Calculated properties

DFT-r2SCAN run on Na6Ca3U2O12 (C2), (010) surface (remark: may be polar) finished: specific surface energy = 0.90 J/m2
r2SCAN+DMFT at 600 K with a fixed double counting, paramagnetic run on CuMnZr4 (P4/mcc, no. 124) finished: DMFT gap in the paramagnetic phase = 0.0 eV, DMFT mass renormalization = 1.14, DMFT Sommerfeld coefficient per mole of formula units = 16.8 mJ/(mol K²), largest DMFT instantaneous on-site magnetic moment (z component) = 2.19 μB, largest screened local moment along one axis from paramagnetic DMFT = 0.62 μB
DFT-r2SCAN run on Co3Ni (Pm-3m, no. 221) finished: volume per atom = 10.7 Å^3/atom
the RPA on the spins' coupling (on r2SCAN+U's orbitals) run on lanthanum orthoferrite (FeLaO3) finished: FM stabilisation energy in the random-phase approximation (RPA) = -210 meV per magnetic atom, superexchange interaction via one bridging anion in the random-phase approximation = -35.0 meV
DFT-r2SCAN run on Sc2GeS (R-3m), (10-14) surface finished: specific surface energy = 0.76 J/m2
DFT-HSE06 run on Al2S8Zn5 (I-4m2, no. 119) finished: theoretical direct gap E_g^dir = 3.55 eV
DFT-HSE06 run on BaMg2(PO4)2 (R-3) finished: theoretical direct gap E_g^dir = 7.48 eV
HSE06+D3 run on SiSeS (P21/c) finished: volume per atom = 23.9 Å^3/atom
DFT-r2SCAN run on BCoEr (101) surface (Pnma, no. 62), non-spin-polarized finished: E_vac − E_F = 2.90 eV
DFT-r2SCAN run on C2TaZr (R-3m, no. 166) finished: incompressibility = 284 GPa
DFT-r2SCAN run on Ba3FeNb2O9 (P-3m1, no. 164) (remark: the magnetic order is undecided) finished: largest local moment = 3.59 μB, magnetization = 0.23 T, energy gain of the FM state over the most stable alternative spin configuration = 0.0 meV per magnetic atom
DFT-r2SCAN run on TmMnGe (P-62m) finished: heat of formation = -0.70 eV/atom